We ran rev-vdW-DF2 on SiCl adsorbed on Si-terminated C54 TiSi2(111) with 17.6 × 10¹⁴ atoms/cm² of predeposited Si (simulation cell of 1.36 nm² in the surface plane) (remark: the surface itself rearranges; the layer rearranges into a lower form than its reference; an adsorbed state may be short-lived; the layer has a lower arrangement that the search missed; the search may have missed a lower arrangement of the layer) and found that its shortest Si_ads–Si_surf distance is 2.35 angstrom and its Si–Cl bond length in the adsorbate is 2.10 angstrom.
We ran rev-vdW-DF2 on atomic Si adsorbed on Si-terminated hexagonal MoSi2(10-11) and found that its shortest Si_ads–Si_surf distance is 2.40 angstrom and its d_min(Si–Mo), adsorbate Si to surface Mo is 2.88 angstrom.
We ran rev-vdW-DF2 on ring fragment cyclo[CH(SiH2)CHCHCHCH] adsorbed on the Si-terminated NiSi2(111) facet and found that its shortest Si_ads–Si_surf distance is 2.31 angstrom, its d_min(C–Si), adsorbate C to surface Si is 2.01 angstrom, its Si–H bond length in the adsorbate is 1.50 angstrom, its Si–C bond length in the adsorbate is 1.90 angstrom and its max. C-C bond length (adsorbate) is 1.56 angstrom.
When SiH3 adsorbed on the Ni/Si-terminated NiSi(111) surface is calculated with rev-vdW-DF2, the shortest Si_ads–Si_surf distance is 2.36 angstrom and the maximum Si–H bond distance in the adsorbate is 1.50 angstrom.